DFT results

Within r²SCAN+U, 2H-CuFeO2 (P63/mmc) is found to have a compression modulus of 161 GPa. As measured, CuFeO2 (delafossite, R-3m) has a bulk modulus of 156 GPa (powder, 3rd-order Birch-Murnaghan fit, high-pressure XRD).
The (0001) surface of KGdS2 (R-3m) was studied in r2SCAN, where its surface energy γ equals 0.56 J/m^2.